Crystal, System, Functional, Remark, Initial-state part of the N 1s shift (relative to the substrate's own line) [eV]
"NH/TiN(111) (1 ML, bulk-continuation N sites)", "surface N atom (bonded to 3 Ti, and to Ti of the adsorbate; 0.1 Å above the adsorbate-free surface's top heavy atom) beside the adsorbed product of the step N-H* + Ti(OiPr)4 → N-Ti(OiPr)3* + iPrOH, coverage 1.08 per nm²", r2SCAN ΔSCF on r2SCAN+rVV10 geometries, "its lab check passed, but had no case like this; an idealized termination; the product may have lower forms", -1.13